First-principles data

Q: What does rVV10 give for TaZr3 (Pmm2)?
A: The electronic density of states near the Fermi level (within about 0.2 eV) is 1.126 states/eV per atom and the ⟨vF⟩ is 3.398 10⁵ m/s.

Q: What does WC give for RhPdCuAl (F-43m) (+3% biaxial strain in the (111) plane)?
A: The electronic density of states near the Fermi level (within about 0.2 eV) is 0.280 states/eV per atom and the ⟨vF⟩ is 6.212 10⁵ m/s.

Task: estimate the LDA result for Sc2HfSnC (P4/mmm).
Answer: electronic density of states near the Fermi level (within about 0.2 eV) 0.500 states/eV per atom

Task: estimate the HSE06 result for Nb2Zn (I4/mmm).
Answer: electronic density of states near the Fermi level (within about 0.2 eV) 0.651 states/eV per atom and ⟨vF⟩ 3.726 10⁵ m/s